- L12 TiPt3, fixed TiAl3 cell: PBEsol bulk modulus 219 GPa